formula	symmetry	system	functional	remark	substitution energy [eV]
NbSe2	P63/mmc	Hf substituting for Nb (site 1 of 2), 1 in 12	PET-MAD-S 1.6 (machine-learned potential)	doubtful: it includes the strain energy of another functional's geometry	-1.4